vacant O site near the interface of (001)-oriented monoclinic HfO2 on amorphous SiO2, 3.4 Å into monoclinic HfO2 from interface 1, site bonded to 3 Hf by r²SCAN (remark: one site in one model; the defect moves or rebonds away from this site; the same calculation in HSE06 missed its lab check) -> Fermi level above the monoclinic HfO2 VBM at which charge states +2 and 0 have equal formation energy 3.67 eV